According to r2SCAN+rVV10, the reaction Si3H8(g) + H* → Si2H5* + SiH4(g) (exchange with a surface group; the molecule's Si atom gives one of its own H atoms to the leaving group, and takes the surface's) at a surface Si atom at a step's edge on hydrogen-covered silicon (001)-2×1 surface containing nonrebonded SB steps (4.73 nm² slab cell) has a lower limit of the transition-state imaginary frequency of 88 cm-1.
According to r²SCAN, interstitial C in α-Al2O3 in R-3c (charge 0) has a QTAIM charge of a single O atom 1.3 Å away from the defect centre of -1.37 e, a QTAIM charge of a single Al atom 1.9 Å away from the defect centre of 2.47 e, a QTAIM charge of a single Al atom 2.0 Å away from the defect centre of 2.47 e, an Al Bader charge (mean of 2 atoms, 2.3 Å from defect centre) of 2.51 e, a QTAIM charge of a single O atom 2.4 Å away from the defect centre of -1.64 e and an O Bader charge (mean of 2 atoms, 2.5 Å from defect centre) of -1.65 e.
At the LDA on r2SCAN+rVV10 geometries level, a short-circuited Ru(0001)/ZrO₂(111)/Ru(0001) capacitor with a polar Pca2_1 film (6 cation planes thick, hcp Ru strained to fit the film, abrupt single-domain model, polarization counted from cubic fluorite, polarized from bottom to top, with one O vacancy in the outermost layer at the bottom interface, one per 46 Å², neutral cell) (remark: not checked against measurements) shows an uncorrected energy cost of creating a vacancy, taking O₂ at 0 K as the reference state of 3.85 eV.
At the r2SCAN+rVV10 level, the etch step (*Ge)(*GeH)GeF2 + HF(g) → (*Ge)GeF3 + *GeH2 (HF breaking the Ge-Ge chain bond; once the site has reacted with 1 HF) on H-terminated Ge(110) (one H per surface Ge atom) (periodic slab with a lateral area of 1.36 nm²) (remark: this method missed its lab check on barriers) shows an activation energy from the adsorbed state of 1.52 eV, an ETS (relative to separated reactants) of 1.14 eV and an energy barrier for the reverse reaction of 1.13 eV.
According to ωB97M-V//ωB97X-D3(BJ), gaseous InF3(SMe2) (name: (dimethyl sulfide)trifluoroindium) (remark: not checked against measurements) has an IE_v of 10.97 eV, an adiabatic ionisation energy (cation relaxes to weakly associated fragments) of 9.38 eV, a vertical EA of 0.06 eV, an EA_ad of 1.41 eV and a first VDE of the corresponding monoanion of 2.78 eV.
At the transition-state theory on rev-vdW-DF2//r2SCAN+rVV10 level, MoCl5 adsorbed on a full inhibitor layer of 3-hexyne (bound by hexyne + H* → C6H11*; 2.7 per nm²) on a-TiO₂ with a surface OH coverage of 4.1 per nm² (surface cell area 1.46 nm², p = 10 Pa) (remark: not checked against measurements; one patch of a glass that a learned potential made; with estimated vibrations) shows a log10 θ_mol,eq (fractional, non-reactive) at 400 °C of -10.2.
According to r²SCAN, an O atom (bonded to 1 In and 2 Ga at 1.86 to 2.15 Å) in amorphous InGaZnO₄ with a low mass density of 4.75 g cm⁻³ (non-defective cell, melt-quench realization 1) (remark: such values missed their lab check; a learned potential made the glass) has a ¹⁷O quadrupole coupling C_Q (eQV_zz/h) of 4.43 MHz and an EFG asymmetry parameter η of 0.65.
At the DD-PBE0 on HSE06 geometries level, Ti at an interstitial site in monoclinic HfO₂ in P2₁/c, no. 14 (charge +1, spin 1/2, about Ci symmetry, nucleus: Ti with 6 O at 2.02 to 2.52 Å and 2 Hf at 2.51 Å, part of the defect and with the most spin) (remark: transition-metal guests' couplings missed their lab check; much of the isotropic part may be the PAW potential's error; the orbital term is left out, and may be large) shows an A_iso(⁴⁷Ti) of 3.89 MHz.
At the B2GP-PLYP-D3(BJ)//ωB97X-D3(BJ) level, the gas-phase dissociative ionization e⁻ + WF5(NEtMe) → WF4(NEtMe) + F⁺ + 2 e⁻ (remark: not checked against measurements) shows a thermochemical threshold Eth(0 K) of 21.90 eV.
At the r²SCAN level, MoSi2 in I4/mmm (C11b structure, in tension along [101], other stresses relaxed) shows a volume strain εV in tension at ε = 1% of 0.7 %, a volume strain εV in tension at ε = 2.5% of 1.7 %, a volume strain εV in tension at ε = 5% of 3.5 %, a volume strain εV in tension at ε = 7.5% of 5.4 % and a volume strain εV in tension at ε = 10% of 7.1 %.
According to ωB97M-V/SMD//B3LYP-D4, the intermediate in the aqueous cleavage of the Si-C bond of Si(OH)3-CH2SiH3 (a cluster model of SiC or SiCO) by water (3 further explicit waters, in pure water, associative path; at this point: adduct) has a Wiberg bond index of the Si–C bond to the leaving group of 0.73, an IAO atomic charge at the Si centre of 1.77 e and an IAO charge on the leaving C of -1.11 e.
According to HSE06 on r2SCAN geometries, a Ga atom (bonded to 4 O; 2.53 Å from the defect) at an O vacancy (charge +2; the missing O was bonded to 1 Ga and 2 Zn; nearest metals Zn at 2.1 Å, Ga at 2.5 Å, Zn at 2.5 Å, Ga at 2.6 Å and Ga at 3.7 Å) in amorphous GaZnO_x (Ga/Zn = 1/2) (remark: such values missed their lab check; a learned potential made the glass; the sign means little, as η is near 1) has a ⁷¹Ga QCC (C_Q) of -21.4 MHz.
At the r2SCAN+rVV10 level, P21/c Hf₀.₅Zr₀.₅O₂ with 6.25% of the cations replaced by Ca, charge-balanced by O vacancies at 3.12% site concentration (stress-free, Hf₁₅Zr₁₅Ca₂O₆₂ SQS supercell, one configuration) (remark: not checked against measurements) shows a ΔE vs. Pca2_1 of -25.1 meV per formula unit.
At the HSE06 on r2SCAN+rVV10 geometries level, monoclinic (P21/c) HfO2 with Mg on 3.12% of the cation sites and compensating vacancies on 1.56% of the O sites (clamped to the polar phase's (001) plane at +1% biaxial strain, in its own lowest orientation, one quasi-random Hf31MgO63 cell) (remark: not checked against measurements) shows an energy relative to the polar orthorhombic Pca2_1 film of -61.2 meV per formula unit.
At the RPBE ΔSCF on r2SCAN+rVV10 geometries level, a C atom (bonded to 3 H and Si; one of 3 alike) of intact adsorbed SiMe3Cl on clean Rh(111) (adsorbed at an areal density of 1.01/nm²) (remark: its lab check passed, but had no case like this; at best metastable, as a reacted form is lower; the hole is probably overscreened in this small cell) shows an EB(C 1s) (EF = 0, calibrated to one experimental line) of 284.11 eV.
According to r2SCAN-D4//PBE0-D3(BJ), the gas-phase reaction Rh(hfac)(chd) + NH3 → Rh(NH2)(chd) + Hhfac (chd: 1,3-cyclohexadiene, hfac: hexafluoroacetylacetonato) (remark: not checked against measurements) has an enthalpy of reaction at 298 K of 162.3 kJ mol⁻¹.